* bare, unpassivated (001) surface of the monoclinic polymorph of HfO2, surface Hf atom (bonded to 4 O, and to 2 C of the adsorbate; 0.8 Å below the adsorbate-free surface's top heavy atom) beside intact adsorbed RuCp2, areal coverage of 0.95 per square nanometer: r2SCAN on r2SCAN+rVV10 geometries (remark: the surface is metastable, as it has a lower form; a bond of the surface opens; less sure, as electrons probably drifted into a level that the hole pulls down) Bader charge of Hf (with the core hole, counting its charge) 2.60 e